Calculated properties

At the AM05 level, W2Ti2CN (Imm2) shows an electronic DOS in a window of about ±0.4 eV centered on the Fermi energy of 0.689 states/eV per atom. At the SevenNet-l3i5 (machine-learned potential) level, Ru2Co2Zn2SiGe (P-4m2) (2 + 2 superlattice) shows an average volume per atom of 12.6 Å^3/atom. At the PBE+D3(BJ) level, a 2D slab of Cd2AsI (two layers, parallel, I over a hollow) (remark: doubtful: the gap is so narrow that the bands may be crossed or inverted) shows a computed minimum direct band gap of 0.062 eV. At the HSE06 level, Th2N2BrCl (P4mm) (1 + 1 superlattice) shows a computed electronic band gap of 3.72 eV. At the r2SCAN level, D022 Ga3Nb shows a computed electronic band gap of 0.00 eV. According to PBE, LiAlS2 (lithium aluminum disulfide) (P3m1) has a computed electronic band gap of 1.52 eV. According to PBE, orthorhombic palladium monosilicide has a ΔEf of -0.52 eV/atom. Measurements on it find a formation enthalpy of -54 kJ/mol. According to PBEsol, Ga2Al2PAs2Sb (Amm2) (1 + 1 superlattice) (remark: doubtful: the gap is so narrow that the bands may be inverted) has a direction-averaged hole mass mh (harmonic mean) of 0.106 mₑ. According to HSE06, a 2D slab of BiSbSeTe2 (two layers, parallel, Te over Sb) (remark: doubtful) has an IP of 5.02 eV. According to LDA, MoTaSe2S2 (P-6m2) (2 + 2 superlattice) (remark: doubtful) has an electronic DOS in a window of about ±0.4 eV centered on the Fermi energy of 0.368 states/eV per atom. At the vdW-DF2 level, a 2D slab of HfSeTe (two layers, parallel, Te over Te) shows a bilayer binding energy of 0.237 J/m². According to LDA+U, a 2D slab of CoO2 (cobalt(IV) oxide) (two layers, turned 180°, O over O) has an IP of 8.53 eV. At the PBEsol level, Al2GaInAs3Sb (P1) (1 + 1 superlattice) shows a CBM effective mass of 0.06 mₑ. According to PBE+D3(BJ), a sheet of ZrSeTe has a ΔEf of -0.88 eV/atom. According to MACE-MPA-0 (machine-learned potential), Mo2TiHfCN3 (P3m1) (1 + 1 superlattice) has an average volume per atom of 10.7 Å^3/atom. At the PBEsol level, Ag (elemental silver) (remark: doubtful) shows an electronic DOS in a window of about ±0.4 eV centered on the Fermi energy of 0.262 states/eV per atom. According to PET-OMAD-S (machine-learned potential), Al2AsSb (R3m) has an average volume per atom of 25.9 Å^3/atom. At the PBE level, NiRuGeSi (Pm) shows a ΔEf of -0.42 eV/atom. According to LDA, Sn2Ge2S3Se4Te (P3m1) (4 + 4 superlattice) has an electronic DOS in a window of about ±0.4 eV centered on the Fermi energy of 0.297 states/eV per atom. At the HSE06 level, a 2D slab of GeC (germanium carbide) (two layers, turned 180°, C over C) shows an EA of 2.69 eV. At the SevenNet-l3i5 (machine-learned potential) level, Au2NaKRb4O2 (P4/mmm) (1 + 1 superlattice) shows an incompressibility of 16 GPa. At the PBE+D3(BJ) level, a 2D slab of GaInS2 (two layers, turned 180°, S over In) shows a unit-cell parameter a of 3.726 Å, an average nearest-neighbor distance ⟨dNN⟩ of 2.446 Å, a vertical distance between the top and bottom atoms of 12.90 Å and an interlayer separation d (center to center) of 7.953 Å. At the r2SCAN level, SnZrHfSiO8 (Pmm2) (2 + 2 superlattice) (remark: doubtful) shows a direction-averaged hole mass mh (harmonic mean) of 1.529 mₑ. At the PBE level, AgAu (P3m1) (2 + 2 superlattice) shows an average volume per atom of 18.1 Å^3/atom. At the r2SCAN level, NiAs-type NiBi (P63/mmc) shows an average volume per atom of 19.2 Å^3/atom. At the HSE03 level, a 2D slab of AsSbSe2Te (two layers, turned 180°, Se over As) (remark: doubtful) shows an IP of 5.45 eV. At the PBE level, ZrHfCN (P-6m2) (4 + 4 superlattice) shows a ΔEf of -1.22 eV/atom. At the PBEsol level, Rb2Li2SeS (P4mm) (1 + 1 superlattice) shows an average volume per atom of 24.4 Å^3/atom. At the PW91 level, Co2NiPdGeSi3 (Pm) (1 + 1 superlattice) shows an electronic DOS in a window of about ±0.4 eV centered on the Fermi energy of 0.332 states/eV per atom. According to SevenNet-0 (machine-learned potential), AlLu2LaO6 (R3) has an incompressibility of 152 GPa. At the PBE0@PBE level, a 2D slab of BiSnSbS4 (two layers, parallel, S over Sb) shows a computed minimum direct band gap of 1.540 eV. At the MACE-MPA-0 (machine-learned potential) level, YLuO3 (P3m1) (1 + 1 superlattice) shows an incompressibility of 155 GPa.